Calculated properties

TiCu [C2/m] / DFT (PBE) / a 12.77 Å / length of lattice vector b 4.148 Å / c lattice constant 6.597 Å / density ρ 6.143 g/cm³ / nearest-neighbor distance averaged over all atoms 2.527 Å / lattice parameter β (conventional cell) 120.5 deg; vs measured: TiCu (amorphous): density 6.25 g/cm³
Tm12Fe3In2 [I4/mmm] / DFT (PBE) / a 9.622 Å / c lattice constant 9.291 Å
Sr3ZrTi2O9 [P-3m1], +1.5% uniaxial strain along [0001] / DFT-LDA / a 5.544 Å / c lattice constant 6.943 Å / density ρ 5.336 g/cm³ / nearest-neighbor distance averaged over all atoms 2.102 Å / d_min(Sr–first shell) 2.737 Å / maximum first-shell bond length around strontium 2.924 Å
PbSnSTe [P4/mmm], at 1 GPa / DFT (r2SCAN) / a 4.387 Å / c lattice constant 6.146 Å / density ρ 6.819 g/cm³ / nearest-neighbor distance averaged over all atoms 3.073 Å / d_min(Sn–first shell) 3.073 Å / maximum first-shell bond length around tin 3.102 Å